Computed values

| Compound | Symmetry | Case | Theory | Remark | Result |
|---|---|---|---|---|---|
| β-gallium(III) oxide | C2/m | C_i defect, charge 0, on the O site with 3 Ga at 1.84 to 1.94 Å, atom: O with 1 C at 1.26 Å and 1 Ga at 1.92 Å, 1.3 Å from the defect | r²SCAN | - | O Bader charge q (ground state) -1.25 e; Bader charge difference Δq of O (defective minus pristine crystal) 0.05 e |
| MgCp2 adsorbed on Ru(0001), with a quarter layer of O in hcp hollows (2×2) | - | 0.99 intact molecules per nm² | r²SCAN+rVV10 | partly dissociated, with a bond stretched by over 18% | adsorbate charge state from Bader charge analysis (net charge, electron gain negative) 0.49 e; adsorption-induced work function change -1.07 eV |
| Σ59 (553) symmetric [1-10] tilt boundary in fcc rhodium | - | - | r²SCAN | not checked against measurements | work of separation (W_sep) 3.68 J m-2 |
| alpha-Al2O3 | R-3c | N on O's site next to interstitial H, charge +1, spin 1/2, about C1 symmetry, nucleus: Al with 5 O at 1.78 to 1.99 Å and 1 N at 2.22 Å, 2.22 Å from the atom with the most spin | HSE06 | - | ²⁷Al CQ 4.22 MHz; asymmetry parameter of the electric-field-gradient (EFG) tensor 0.50; spin-up minus spin-down electron count in the atom's Voronoi cell 0.009 electrons; s contribution to the site's PAW-sphere spin magnetisation -0.002 electrons; Np↑ − Np↓ in the atom's PAW sphere 0.001 electrons; d contribution to the site's PAW-sphere spin magnetisation 0.004 electrons |
| surface of dried amorphous SiO2, with exposed Si atoms under strain and 1.4 free OH per square nanometre | - | C atom (in C6H16HfN2; bonded to 3 H and N; C-N 1.47 Å) of reacted Hf(NEtMe)4 (split into C6H16HfN2 (on O and Si) and 2 × C3H8N (on Si)), surface concentration Γ = 0.69 nm⁻² | HSE06 ΔSCF on r²SCAN+rVV10 geometries | its lab check passed, but had no case like this; one small patch, and a learned potential made the glass; the surface is metastable, as it has a lower form; other products may be lower | BE(C 1s) relative to E_vac of the surface prior to adsorption (single-line experimental calibration) 290.67 eV |
| N on O's site in amorphous In-Ga-Zn oxide (In:Ga:Zn = 10:1:1) | - | at an O site originally bonded to In at 2.09 Å, In at 2.15 Å, In at 2.26 Å, In at 2.42 Å, Fermi level at the conduction band minimum, against ½N2 and ½O2 | r²SCAN | a learned potential made the glass; not checked against measurements, and a related check on crystals missed; a single hole may be bound too weakly; one site in one model | defect formation energy, q = 0 4.64 eV |
| P42/nmc-phase Hf0.5Zr0.5O2 whose cation sites are 6.25% La and whose O sites are 1.56% vacant, the vacancies compensating the dopant | - | -1% biaxial strain relative to the polar phase's (001) plane, lowest-energy orientation for this phase, one Hf15Zr15La2O63 SQS cell | r²SCAN+rVV10 | - | cell volume divided by the number of cation sites 33.64 Å³; average biaxial film stress σf (compressive negative) -3.7 GPa |
| precursor complex in the gas-phase ligand metathesis of ZrF4 with AlH(CH3)2 giving ZrHF3 and Al(CH3)2F | - | spin singlet | ωB97X-D3(BJ) | - | d(Zr–F) for the bond broken by the reaction 2.13 angstrom; Mayer bond order for the zirconium–fluorine bond that undergoes cleavage in the reaction 0.38; d(Al–H) for the bond broken by the reaction 1.58 angstrom; Mayer bond order for the aluminum–hydrogen bond that undergoes cleavage in the reaction 0.96; Zr-H bond distance (bond that forms during the reaction) 4.04 angstrom; Zr-H MBO (bond formed on reaction) 0.00 |
| gas-phase reaction GaEt3 → GaEt2 + Et | - | - | PBE0-D3(BJ) | not checked against measurements | bond dissociation enthalpy (BDE) at 298 K 279.8 kJ/mol; ΔrS(298 K, 1 bar) 190 J/(mol K) |
| NH2 adsorbed on a (111) iridium surface already carrying 1.9 acetylacetonate groups per square nanometer | - | 1.61 nm² cell, acac: acetylacetonate | rev-vdW-DF2 | this method missed its lab check on clean surfaces | formation energy relative to NH3(g) and H2(g) -0.35 eV |
| isolated Cu adatom on Cu(111) with 0.25 ML of Pb substituted into the surface layer | - | - | transition-state theory on PBEsol with r²SCAN+rVV10's prefactor | not checked against measurements; the added element's arrangement is assumed; the prefactor is assumed, and may be tenfold off | single-path rate of place exchange between adatom and surface atom at 25 °C 4.6e-05 s⁻¹; single-path rate of place exchange between adatom and surface atom at 100 °C 0.11 s⁻¹; single-path rate of place exchange between adatom and surface atom at 250 °C 730 s⁻¹; single-path rate of place exchange between adatom and surface atom at 400 °C 98000 s⁻¹ |
| Al(NMe2)3 adsorbed on bare RuAl(110) | - | 1.00 intact molecules per nm² | r²SCAN+rVV10 | - | adsorption-induced deformation energy of the surface 0.37 eV; adsorbate distortion energy 1.85 eV; adsorbate-surface interaction energy E_int at the adsorbed geometry -5.47 eV; adsorption energy contribution from nonlocal vdW correlation -1.00 eV |
| aqueous-phase Si–H scission by NH2O⁻ in the SiH(SiH3)2-H cluster model of Si | - | 3 extra explicit H2O, [etchant] = 1 M, associative pathway | ωB97M-V/C-PCM//B3LYP-D4 | this method missed its lab check; the change with temperature is unreliable | per-bond log10 TST rate (rate in s⁻¹) for 1 M etchant at T = 80 °C 1.4 |
| amorphous indium gallium zinc oxide with an atomic ratio of In:Ga:Zn = 3:1:2 | - | O atom (bonded to 2 In and 1 Ga; 3.18 Å from the defect) at an O vacancy (charge +2; the missing O was bonded to 2 In and 1 Ga; nearest metals In at 2.3 Å, In at 2.4 Å, Ga at 2.6 Å, Zn at 3.4 Å and Ga at 3.5 Å) | r²SCAN | not checked against measurements; a learned potential made the glass; without the cell's charged background, about 0.2 eV higher per unit of positive charge; with the core hole its sign may differ | ΔEB(O 1s, initial state) with respect to the pristine-film O average -0.45 eV; initial-state chemical shift of the O 1s XPS binding energy from the same atom's defect-free value -0.01 eV |
| gas-phase ion-pair formation e⁻ + AlF3(py) → AlF2(py)⁺ + F⁻ + e⁻ | - | py: pyridine | PBE0-D3(BJ)//ωB97X-D3(BJ) | not checked against measurements | minimum energy thermochemically required for the reaction at 0 K 9.31 eV |
| isolated neutral Cu–Os diatomic system | - | lowest-lying state found, measured from the free-atom dissociation limit | scalar-relativistic LDA | not checked against measurements | interatomic potential at 0.8 Å 423.1 eV; interatomic potential at 0.9 Å 248.2 eV |
| parallel-aligned 2L InSe under interlayer sliding from AbbA-BccB to AbbA-CaaC stacking | - | biaxial strain of -1%, stacking sequence read from the bottom up, capital letters denote anions | LDA | not checked against measurements | formation energy of a shear domain wall within the FK model 0.678 eV/nm; EDW (tensile wall, FK model) 1.150 eV/nm; tensile domain-wall width w from the Frenkel-Kontorova (FK) model 5.77 nm |
| AlH2 on Al/Co-terminated CoAl(110) | - | - | rev-vdW-DF2 | this method missed its lab check | E_f relative to Al(s) and H2(g) -1.68 eV |
| gaseous MoF2Cl3⁻ | - | triplet, anion of: trichlorodifluoromolybdenum | ωB97X-D3(BJ) | - | distance between the central Mo atom and a coordinating F atom 1.854 angstrom; shortest central atom–ligand distance d(Mo–Cl) 2.275 angstrom; max. central atom-ligand distance d(Mo-Cl) 2.390 angstrom; smallest chlorine–molybdenum–chlorine angle 92 °; largest angle subtended at Mo by two Cl atoms 177 °; minimum bond angle θ(Cl–Mo–F) 89 ° |
| fragmentation of adsorbed CH3CCH into CH3C and CH adspecies on Si-terminated Mo3Si(110) | - | - | rev-vdW-DF2 | this method missed its lab check | activation energy from the adsorbed reactant 1.05 eV; Ea,app (from the gas-phase reactant) -1.16 eV |
| hcp-Zr (32-53) twin GB | - | - | PBEsol + Landauer transport | the same calculation in r2SCAN missed its lab check; a lower structure may exist; may depend on the cell's size | area-specific resistance 2.56 fΩ m²; electron reflection coefficient R (mean) 57.5 %; areal Landauer conductance 0.2248 ×10¹⁵ S/m² |
| gas-phase dissociative ionization e⁻ + Hf(NMe2)2 → Hf(NMe2)⁺ + NMe2 + 2 e⁻ | - | - | r²SCAN-D4//ωB97X-D3(BJ) | not checked against measurements | minimum energy thermochemically required for the reaction at 0 K 9.57 eV |
| gas-phase dissociative electron attachment e⁻ + SiH3(OiPr) → SiH2(OiPr)⁻ + H | - | - | B2GP-PLYP-D3(BJ)//ωB97X-D3(BJ) | not checked against measurements | minimum energy thermochemically required for the reaction at 0 K 2.66 eV |
| ligand exchange [Co(H2O)6]²⁺ + C3H6NO2⁻ ⇄ [Co(C3H6NO2)(H2O)4]⁺ + 2 H2O in aqueous medium | - | ligand, in any protonation state: β-alaninate | PBE0-D3(BJ)/SMD//B3LYP-D4 with 12 explicit outer waters | the same calculation in ωB97M-V/SMD missed its lab check; the method's mean absolute error on like measurements is 2.2 log units | binding constant expressed as log10 K at 25 °C 8.7 |